When a RbCrVCl6(11-20) slab (P312, no. 149) (12.4 Å film) is calculated with HSE12s (remark: doubtful: the result may owe much to the strain of another method's geometry), the theoretical band gap is 0.89 eV.
We ran hybrid DFT (HSE06) on ZrTaW2C4 (P21/m) and found that its theoretical band gap is 0.00 eV.
We ran PBEsol+DMFT on a NiCu5(11-20) slab (P-3m1, no. 164) (3.8 Å film) and found that its theoretical band gap is 0.00 eV.
When BaGa3Al (I4mm, no. 107) is calculated with hybrid DFT (HSE06), the theoretical band gap is 0.00 eV.
When a Pd5Sn(110) slab (Cmme, no. 67) (9.1 Å film) is calculated with hybrid DFT (HSE06), the theoretical band gap is 0.00 eV.
We ran DFT (PBEsol) on Hf4FeNiAs2 (Pm) and found that its theoretical band gap is 0.00 eV.
We ran mBEEF on Mg2La3C (P2/m) and found that its theoretical band gap is 0.00 eV.
When Mg6Si3Ge (Amm2, no. 38) is calculated with DFT (r2SCAN), the theoretical band gap is 0.00 eV.